1. α-Ti(0001), 20.9 Å film: PBEsol surface energy σ 2.2 J/m^2 [experiment: Ti (P63/mmc): mean surface energy 1.7 J/m²]